First-principles data

At the r2SCAN molecular dynamics level, the recoil ejection of SiBr3 from the surface of initially bare Si(100), with buckled dimers (p(2×2)), then modified (added Br: 10.2 per nm²) (kick along the outward normal to the group SiBr3 as a whole, which has 1 Si-Si bond to the surface and whose Si lies 1.15 Å below the highest atom, 1.18 nm² cell at 0 K) (remark: this method missed its lab check on differences between elements' cohesive energies; the threshold for a recoil of one of its atoms alone could be quite different) shows a threshold recoil energy of 2.55 eV and a ratio of the threshold recoil energy to the frozen-atom removal energy of 1.11.

At the r2SCAN molecular dynamics level, the recoil ejection of Ge from the surface of rutile-phase GeO2(110), bare (1.07 nm² slab at 0 K, Ge launched along the outward normal from 1.09 Å below the top atom, 6 bonds to substrate O) (remark: not checked against measurements; may be off, as the trajectory didn't conserve energy well; it passes close to another atom) shows a threshold recoil energy (at which the Ge leaves as GeO2) of 8.97 eV.

According to r2SCAN molecular dynamics, the recoil ejection of AlCl2 from the surface of initially bare Al(100), then modified (added Cl: 18.9 per nm²) (kick along the outward normal to the group AlCl2 as a whole, which has 2 Al-Cl bonds to the surface and whose Al lies 1.30 Å below the highest atom, 1.27 nm² cell at 0 K) (remark: this method missed its lab check on differences between elements' cohesive energies; may be off, as the trajectory didn't conserve energy well; the threshold for a recoil of one of its atoms alone could be quite different) has a threshold recoil energy (at which the Al leaves as AlCl3) of 2.29 eV.

According to r2SCAN molecular dynamics, the recoil ejection of O from the surface of chlorinated monoclinic HfO2(-111) (2.3 terminal Cl nm⁻², 6.9 bridging Cl nm⁻²) (1.31 nm² slab at 0 K, O launched along the outward normal from 2.20 Å below the top atom, 3 bonds to substrate Hf) (remark: not checked against measurements; it passes close to another atom) has a threshold recoil energy of 10.9 eV and a ratio of the threshold recoil energy to the frozen-atom removal energy of 1.18.